DFT results

Task: estimate the r2SCAN result for InZn2Hf [No. 123].
Answer: n(Hf 5d) per atom summed over filled states 3.8, hafnium 5d band centre (filled states only, Fermi level at zero) -1.95 eV, n(Zn 3d) per atom summed over filled states 9.9, zinc 3d band centre (filled states only, Fermi level at zero) -7.36 eV, n(In 5s) per atom summed over filled states 1.3 and indium 5s band centre (filled states only, Fermi level at zero) -6.23 eV

Task: estimate the r2SCAN result for Y4GaN3 [P63/mmc].
Answer: n(N 2p) per atom summed over filled states 4.2 and nitrogen 2p band centre (filled states only, Fermi level at zero) -3.31 eV